First-principles data

## a-Nb0.6Si0.4O2.3 deposited on Ge
DFT (r2SCAN) results
remark: a learned potential made the glass; this method failed its lab check
gate dielectric density: 3.179 g/cm³
high-frequency dielectric constant of the insulator: 3.194

## a-Sc0.9B0.1O1.5 deposited on 4H-SiC
DFT (r2SCAN) results
remark: a learned potential made the glass
gate dielectric density: 3.549 g/cm³
high-frequency dielectric constant of the insulator: 4.021

## a-Sc0.7Sr0.3O1.35 deposited on GaN
DFT (r2SCAN) results
remark: a learned potential made the glass
gate dielectric density: 3.849 g/cm³
high-frequency dielectric constant of the insulator: 3.696

## a-Al2Ca2O5 deposited on 4H-SiC
DFT (r2SCAN) results
remark: a learned potential made the glass
gate dielectric density: 2.852 g/cm³
high-frequency dielectric constant of the insulator: 2.837

## a-Al0.8Sc0.2O1.5 deposited on 4H-SiC
DFT (r2SCAN) results
remark: a learned potential made the glass
gate dielectric density: 3.161 g/cm³
high-frequency dielectric constant of the insulator: 3.013

## amorphous Al0.9Ge0.1O1.55 on GaN
DFT (r2SCAN) results
remark: a learned potential made the glass
gate dielectric density: 3.108 g/cm³
high-frequency dielectric constant of the insulator: 2.696

## a-Sc0.7Ge0.3O1.65 deposited on GaN
DFT (r2SCAN) results
remark: a learned potential made the glass
gate dielectric density: 3.857 g/cm³
high-frequency dielectric constant of the insulator: 3.718

## a-Ti0.7Si0.3O1.45N0.36 deposited on Si
DFT (r2SCAN) results
remark: a learned potential made the glass; this method failed its lab check
gate dielectric density: 2.991 g/cm³
high-frequency dielectric constant of the insulator: 4.228

## a-Al0.8La0.2O1.5 deposited on GaN
DFT (r2SCAN) results
remark: a learned potential made the glass
gate dielectric density: 3.713 g/cm³
high-frequency dielectric constant of the insulator: 2.930

## a-Ti0.8Ba0.2O1.8 deposited on GaN
DFT (r2SCAN) results
remark: a learned potential made the glass
gate dielectric density: 3.623 g/cm³
high-frequency dielectric constant of the insulator: 3.940

## amorphous Sc0.7Ba0.3O0.82N0.35 on AlGaAs2
DFT (r2SCAN) results
remark: a learned potential made the glass; this method failed its lab check
gate dielectric density: 4.219 g/cm³
high-frequency dielectric constant of the insulator: 4.472

## a-Sr0.9Ta0.1O1.15 deposited on 4H-SiC
DFT (r2SCAN) results
remark: a learned potential made the glass
gate dielectric density: 4.654 g/cm³
high-frequency dielectric constant of the insulator: 3.322

## a-Al0.8Zn0.2O1.4 deposited on single-layer WS2
DFT (r2SCAN) results
remark: a learned potential made the glass; this method failed its lab check
gate dielectric density: 3.286 g/cm³
high-frequency dielectric constant of the insulator: 2.785

## amorphous Ti0.8Ho0.2O1.9 on Si
DFT (r2SCAN) results
remark: a learned potential made the glass; this method failed its lab check
gate dielectric density: 4.445 g/cm³
high-frequency dielectric constant of the insulator: 4.549

## a-Nb0.8Y0.2O2.3 deposited on single-layer WSe2
DFT (r2SCAN) results
remark: a learned potential made the glass; this method failed its lab check
gate dielectric density: 4.022 g/cm³
high-frequency dielectric constant of the insulator: 3.950

## a-Sr0.8Hf0.2O0.73N0.31 deposited on SiGe
DFT (r2SCAN) results
remark: a learned potential made the glass; this method failed its lab check
gate dielectric density: 5.160 g/cm³
high-frequency dielectric constant of the insulator: 3.971